Within r2SCAN, Al₂Ag₄La (I4/mmm) is found to have a mean Bader basin volume (La) of 21.2 Å³, a mean Bader basin volume (Ag) of 21.3 Å³ and a mean Bader basin volume (Al) of 14.4 Å³. Mg3As2 (P42/nmc) was studied in r2SCAN, where its energy above hull equals 18 meV/atom, its cohesive energy equals 2.95 eV/atom and its density equals 3.12 g/cm³. Experimentally, Mg3As2 (cubic, Ia-3) has a density of 3.148 g/cm³ (298 K). Within r2SCAN+rVV10, VFrS₃ (P1̄) is found to have a sizes of spin moments (with spin-orbit coupling, V) of 0.91 μB. Al₃RhMg₃Si₂ (P6̄2m) was studied in r2SCAN, where its nearest neighbours (Al–Si) equals 2.57 Å, its nearest neighbours (Rh–Al) equals 2.57 Å and its nearest neighbours (Mg–Rh) equals 2.70 Å.